First-principles data

Sr2Mg14Ga3 [R-3m], wavelength: 350, thickness: 10
functional: PBEsol, from the optical spectrum
free-carrier plasma energy: 3.56 eV

BaPtSi [P2_13]
functional: r2SCAN, from the optical spectrum
free-carrier plasma energy: 2.46 eV